crystal & symmetry & case & functional & remark & result \\
\hline
amorphous SnO2 & - & one Kr atom, at one cell's lowest site, centred 2 Å from the nearest atom of the undisturbed glass, closest contact Kr to O 2.74 Å & r2SCAN+rVV10 & not checked against measurements; a learned potential made the glass; bonds of the glass change & E$_{sol}$ (vs. free gas, < 0 if bound) 2.33 eV; solution-energy zero-point correction ΔE$_{ZPE}$ 0.02 eV \\
Ti$_{2}$AlC & P6$_{3}$/mmc & vanadium atom occupying a Ti lattice site & r2SCAN & not checked against measurements & solution energy of V relative to bulk V and bulk Ti 0.44 eV \\
glassy Ga$_{2}$O$_{3}$ & - & one triplet O2 molecule, site of lowest insertion energy in one supercell, nearest atom of the unperturbed glass 2.37 Å from its center, tightest contact O–O 2.39 Å & rev-vdW-DF2 on r2SCAN+rVV10 geometries & not checked against measurements; a learned potential made the glass; the search can miss sites where the gas takes an electron or reacts & E$_{sol}$ (vs. free gas, < 0 if bound) 0.79 eV \\
glassy LaAlO$_{3}$ & - & one Ne atom, most favorable site in one cell, center to nearest glass atom 2.5 Å before insertion, shortest contact after insertion 2.64 Å for Ne–O & r2SCAN+rVV10 & not checked against measurements; a learned potential made the glass; a structure isn't fully relaxed; a lower site may be missing & E$_{sol}$ (vs. free gas, < 0 if bound) 0.28 eV; solution-energy zero-point correction ΔE$_{ZPE}$ 0.03 eV \\
Ir & Fm$\bar{3}$m & Bi substitutional & PBEsol on r2SCAN geometries & not checked against measurements & Bi defect formation energy (reference: elemental bulk Bi) 2.83 eV \\
ZrB2 & P6/mmm & O trapped at a vacancy of B, O next to 1 B, including the vacancy's formation, O taken from O2 gas, removed B referred to the pure element & r2SCAN & not checked against measurements & energy of solution ΔE$_{sol}$ (ZPE not included) 1.40 eV; heat of solution with zero-point correction 1.44 eV \\
Ni$_{2}$Si & Pnma & Pd atom occupying a Si lattice site & optB86b-vdW on r2SCAN geometries & not checked against measurements & solution energy of Pd relative to bulk Pd and bulk Si 1.74 eV \\
RhSi & Pnma & Ta interstitial & r2SCAN & not checked against measurements; it pushes an atom of Rh off its site & Ta defect formation energy (reference: elemental bulk Ta) 3.84 eV \\
an extra K atom in amorphous Ru50Zr50 & - & relaxed from the largest voids, mean over sites & PBEsol on r2SCAN geometries & not checked against measurements; a learned potential made the glass & formation energy in the K-rich limit (bulk K reference) 3.74 eV; solution energy at the saddle point of the lowest-barrier hop, relative to bulk K 4.90 eV \\
extra Rh atom in PSG with P:Si = 1:8 & - & charge state +3, E$_{F}$ at midgap, averaged over the lowest-energy site of each cell & r2SCAN & not checked against measurements; the glass is a bond-switching model & formation energy in the Rh-rich limit (bulk Rh reference) 9.38 eV; solution energy relative to a free Rh atom 3.98 eV \\
TiSi2 & Cmcm & interstitial C, most stable site, C taken from CH4 with release of H2 & RPBE on rescaled r2SCAN geometries & not checked against measurements & energy of solution ΔE$_{sol}$ (ZPE not included) 3.74 eV; dissolution energy with r2SCAN zero-point correction 3.21 eV \\
excess In atom in non-crystalline Zr$_{2}$Al$_{2}$O$_{7}$ & - & charge state +1, E$_{F}$ at midgap, averaged over the lowest-energy site of each cell & r2SCAN & not checked against measurements; a learned potential made the glass & formation energy in the In-rich limit (bulk In reference) 1.25 eV; solution energy relative to a free In atom -1.14 eV \\